Computed values

vdW-DF run on orthorhombic Pd2LaSrAs2 [Imm2] (remark: doubtful: it includes the strain energy of another functional's geometry) finished: energy of mixing from LaPdAs and SrPdAs in the P63/mmc structure = -9.764 meV/atom